{"formula": "Nb4AlSiC2", "sg": "P-6m2", "xc": "MACE-MPA-0 (machine-learned potential)", "bulk modulus [GPa]": 174}
{"formula": "monoclinic Ag2ZnSnS4", "sg": "Pc, no. 7", "xc": "PET-OMAD-S+D3(BJ) (machine-learned potential)", "bulk modulus [GPa]": 69}
{"formula": "trigonal Ba2CdH6", "sg": "P-3m1, no. 164", "xc": "SevenNet-0 (machine-learned potential)", "bulk modulus [GPa]": 39}
{"formula": "rhombohedral SrZn3", "sg": "R-3m, no. 166", "xc": "PET-OMat-S (machine-learned potential)", "bulk modulus [GPa]": 38}
{"formula": "orthorhombic WRuIr2", "sg": "Cmcm, no. 63", "xc": "PBEsol", "bulk modulus [GPa]": 376}
{"formula": "trigonal Pb4CdSnS6", "sg": "P-3m1, no. 164", "xc": "PBEsol", "bulk modulus [GPa]": 64}
{"formula": "tetragonal Y4Co4SiGe3", "sg": "I4mm, no. 107", "xc": "PBEsol", "bulk modulus [GPa]": 104}
{"formula": "rhombohedral CdTiN2", "sg": "R-3m, no. 166", "xc": "MACE-MPA-0 (machine-learned potential)", "bulk modulus [GPa]": 191}
{"formula": "orthorhombic LuPdAs", "sg": "Pnma, no. 62", "xc": "PBEsol", "bulk modulus [GPa]": 127}
{"formula": "MgY2ZrN4", "sg": "I-42m", "xc": "PBEsol", "bulk modulus [GPa]": 119}
{"formula": "CdHgZn2Te3Se", "sg": "Cm", "xc": "PBEsol", "bulk modulus [GPa]": 48}
{"formula": "rhombohedral Ga5P4As", "sg": "R3m, no. 160", "xc": "PBEsol", "bulk modulus [GPa]": 82}
{"formula": "hexagonal TaSiC2", "sg": "P6_3mc, no. 186", "xc": "PBEsol", "bulk modulus [GPa]": 208}
{"formula": "cubic BaPt4Cd", "sg": "F-43m, no. 216", "xc": "PBEsol", "bulk modulus [GPa]": 148}
{"formula": "monoclinic In3Ga3P5Bi", "sg": "Cm, no. 8", "xc": "PBEsol", "bulk modulus [GPa]": 65}
{"formula": "cubic ZnRh2", "sg": "Fd-3m, no. 227", "xc": "HSEsol", "bulk modulus [GPa]": 203}